Q: What does HSE06 on r2SCAN geometries give for an H atom (neighbours Ga at 1.59 Å (which has 4 O), Ga at 2.12 Å (4 O), Ga at 2.14 Å (5 O); nearest O at 2.49 and 2.56 Å) at an O vacancy holding one H (charge 0; as H on metal; the missing O was bonded to 3 Ga; nearest metals Ga at 1.7 Å, Ga at 1.9 Å, Ga at 2.1 Å, Ga at 2.8 Å and Ga at 3.1 Å) in non-crystalline Ga2O3 (remark: not checked against measurements; a learned potential made the glass; this form is never the stable one in HSE06)?
A: The isotropic ¹H hyperfine coupling is 43.6 MHz, the principal ¹H hyperfine value (smallest in size) is 38.4 MHz, the principal ¹H hyperfine value (middle in size) is 40.7 MHz and the principal ¹H hyperfine value (largest in size) is 51.6 MHz.

Q: What does HSE06 on r2SCAN geometries give for an H atom (neighbours Zn at 1.63 Å (which has 3 O), Zn at 2.13 Å (3 O), In at 2.16 Å (5 O); nearest O at 2.63 and 2.78 Å) at an O vacancy holding one H (charge 0; as H on metal; the missing O was bonded to 1 In, 1 Ga and 2 Zn; nearest metals Zn at 1.7 Å, In at 2.1 Å, Ga at 2.3 Å, Zn at 2.4 Å and In at 3.4 Å) in amorphous InGaZnO4 (cooled at 270 K/ps) (remark: not checked against measurements; a learned potential made the glass; it may ionize in a larger cell; this form is never the stable one in HSE06)?
A: The isotropic ¹H hyperfine coupling is 131 MHz, the principal ¹H hyperfine value (smallest in size) is 124 MHz, the principal ¹H hyperfine value (middle in size) is 126 MHz and the principal ¹H hyperfine value (largest in size) is 143 MHz.

Q: What does LAK on r2SCAN geometries give for an H that isn't a hydroxyl's at interstitial H (charge 0; with a neutral H atom or a hole on O) in In-Ga-Zn oxide (amorphous, 1:3:6 metal atomic ratio) (remark: a learned potential made the glass; such forms are almost never the stable ones; some sites aren't minima in HSE06; most sites ionize in HSE06)?
A: The isotropic ¹H hyperfine coupling (mean over 11 sites) is 733 MHz, the isotropic ¹H hyperfine coupling (lowest of 11 sites) is 293 MHz, the isotropic ¹H hyperfine coupling (highest of 11 sites) is 1140 MHz and the scatter (1σ) of the isotropic ¹H hyperfine coupling (over 11 sites) is 251 MHz.

Task: estimate the LAK on r2SCAN geometries result for an H atom (neighbours Zn at 1.66 Å (which has 3 O), Zn at 1.80 Å (4 O); nearest O at 2.38 and 2.61 Å) at interstitial H (charge 0; as H on metal; nearest metals Zn at 1.7 Å, Zn at 1.8 Å, Zn at 2.5 Å, Zn at 3.1 Å and In at 3.3 Å) in In-Zn-O in the amorphous phase (In:Zn at. ratio 1:2) (remark: a learned potential made the glass; the structure isn't a minimum in HSE06; this form is never the stable one in HSE06).
Answer: isotropic ¹H hyperfine coupling 295 MHz, principal ¹H hyperfine value (smallest in size) 294 MHz, principal ¹H hyperfine value (middle in size) 295 MHz and principal ¹H hyperfine value (largest in size) 297 MHz

Q: What does LAK on r2SCAN geometries give for an H atom (neighbours In at 1.85 Å (which has 4 O), In at 1.88 Å (4 O); nearest O at 2.57 and 2.59 Å) at an O vacancy holding two H (charge +1; as two H on metals; the missing O was bonded to 3 In and 1 Zn; nearest metals In at 2.2 Å, In at 2.2 Å, In at 2.5 Å, Zn at 2.6 Å and In at 3.3 Å) in In-Zn-O in the amorphous phase (In:Zn at. ratio 2:1) (remark: a learned potential made the glass; the structure isn't a minimum in HSE06; this form is never the stable one in HSE06)?
A: The isotropic ¹H hyperfine coupling is 47.9 MHz, the principal ¹H hyperfine value (smallest in size) is 45.1 MHz, the principal ¹H hyperfine value (middle in size) is 46.3 MHz and the principal ¹H hyperfine value (largest in size) is 52.2 MHz.

Task: estimate the r²SCAN result for an H atom (neighbours Ga at 1.68 Å (which has 4 O), Ga at 1.68 Å (4 O); nearest O at 2.39 and 2.55 Å) at an O vacancy holding one H (charge 0; as H on metal; the missing O was bonded to 3 Ga; nearest metals Ga at 1.5 Å, Ga at 2.0 Å, Ga at 2.7 Å, Zn at 2.8 Å and Zn at 3.4 Å) in amorphous Ga-Zn oxide (Ga:Zn = 2:1) (remark: not checked against measurements; a learned potential made the glass; this form is never the stable one in HSE06).
Answer: isotropic ¹H hyperfine coupling 7.7 MHz, principal ¹H hyperfine value (smallest in size) 6.2 MHz, principal ¹H hyperfine value (middle in size) 6.9 MHz and principal ¹H hyperfine value (largest in size) 10.1 MHz

Task: estimate the LAK on r2SCAN geometries result for an H atom (neighbours In at 1.89 Å (which has 4 O), In at 1.91 Å (5 O); nearest O at 2.33 and 2.35 Å) at an O vacancy holding one H (charge 0; as H on metal; the missing O was bonded to 3 In and 1 Ga; nearest metals Zn at 1.7 Å, Ga at 1.8 Å, In at 2.5 Å, Zn at 2.9 Å and Zn at 3.5 Å) in In-Ga-Zn oxide (amorphous, 3:1:2 metal atomic ratio) (remark: not checked against measurements; a learned potential made the glass; this form is never the stable one in HSE06).
Answer: isotropic ¹H hyperfine coupling 21.3 MHz, principal ¹H hyperfine value (smallest in size) 20.5 MHz, principal ¹H hyperfine value (middle in size) 20.7 MHz and principal ¹H hyperfine value (largest in size) 22.5 MHz

Task: estimate the r²SCAN result for an H that isn't a hydroxyl's at interstitial H (charge 0; with a neutral H atom or a hole on O) in amorphous Ga-Zn oxide (Ga:Zn = 5:1) (remark: a learned potential made the glass; such forms are almost never the stable ones).
Answer: isotropic ¹H hyperfine coupling (mean over 5 sites) 1135 MHz, isotropic ¹H hyperfine coupling (lowest of 5 sites) 1068 MHz, isotropic ¹H hyperfine coupling (highest of 5 sites) 1174 MHz and scatter (1σ) of the isotropic ¹H hyperfine coupling (over 5 sites) 43 MHz

Q: What does HSE06 on r2SCAN geometries give for an H atom (neighbours Zn at 1.76 Å (which has 4 O); nearest O at 2.22 and 2.44 Å) with the most spin in its sphere at interstitial H (charge 0; as H on metal; nearest metals Zn at 1.8 Å, Ga at 2.6 Å, Ga at 2.7 Å, Ga at 2.8 Å and Ga at 2.9 Å) in Ga-Zn-O in the amorphous phase (Ga:Zn at. ratio 1:1) (remark: a learned potential made the glass; this form is never the stable one in HSE06)?
A: The isotropic ¹H hyperfine coupling is 1135 MHz, the principal ¹H hyperfine value (smallest in size) is 1130 MHz, the principal ¹H hyperfine value (middle in size) is 1137 MHz and the principal ¹H hyperfine value (largest in size) is 1139 MHz.

Q: What does LAK on r2SCAN geometries give for an H atom (neighbours Zn at 1.82 Å (which has 2 O), Zn at 1.83 Å (3 O), Zn at 1.86 Å (3 O); nearest O at 2.83 and 2.91 Å) at an O vacancy holding one H (charge 0; as H on metal; the missing O was bonded to 4 Zn; nearest metals Zn at 1.8 Å, Zn at 1.8 Å, Zn at 2.2 Å, Zn at 2.7 Å and Zn at 3.3 Å) in Ga-Zn-O in the amorphous phase (Ga:Zn at. ratio 1:5) (remark: not checked against measurements; a learned potential made the glass; it may ionize in a larger cell; this form is never the stable one in HSE06)?
A: The isotropic ¹H hyperfine coupling is 9.7 MHz, the principal ¹H hyperfine value (smallest in size) is 8.3 MHz, the principal ¹H hyperfine value (middle in size) is 8.7 MHz and the principal ¹H hyperfine value (largest in size) is 12.2 MHz.

Task: estimate the r²SCAN result for an H atom (neighbours Zn at 1.68 Å (which has 3 O), Ga at 1.73 Å (3 O); nearest O at 2.58 and 2.83 Å) at an O vacancy holding one H (charge 0; as H on metal; the missing O was bonded to 2 Ga and 1 Zn; nearest metals Ga at 1.6 Å, Ga at 1.9 Å, Zn at 2.2 Å, Ga at 3.2 Å and Ga at 3.3 Å) in In-Ga-Zn oxide (amorphous, 1:3:2 metal atomic ratio) (remark: not checked against measurements; a learned potential made the glass; this form is never the stable one in HSE06).
Answer: isotropic ¹H hyperfine coupling 234 MHz, principal ¹H hyperfine value (smallest in size) 229 MHz, principal ¹H hyperfine value (middle in size) 231 MHz and principal ¹H hyperfine value (largest in size) 244 MHz